DFT results

Compound & Case & Theory & Shortest bond length from Te to the ligand's carboxyl O [Å] & Longest bond length from Te to the ligand's carboxyl O [Å] & Bond length from Te to oxo [Å] & Shortest bond length from Te to hydroxide [Å] & Longest bond length from Te to hydroxide [Å] \\
\hline
aqueous [TeO(C2H3O2)2(OH)3]⁻ & octahedral, singlet, ligand bound by 2 carboxyl O; ligand, in any protonation state: acetate & B3LYP-D4/C-PCM with no outer waters & 2.117 & 2.150 & 1.837 & 1.956 & 1.982 \\